Crystal  Case  Theory  Mean r(Y–N) [Å]  Mean r(Y–C) [Å]  Shortest C···H contact between neighbouring molecules [Å]  Closest intermolecular H···H contact [Å]  Closest intermolecular C···C contact [Å]
solid Y(hmds)(C5Me5)2  molecular crystal, space group P-3, 6 formula units per primitive cell, hypothetical packing copied from the La analogue  rev-vdW-DF2  2.254  2.703  2.55  2.13  3.47